Computed values

With r2SCAN, we obtain for Ga substituting for Al (site 1 of 2) in TiNbRu4Al2 (P4/mmm) (1 in 8) a D(E) averaged from about 0.4 eV below to about 0.4 eV above E_F of 0.605 states/eV per atom.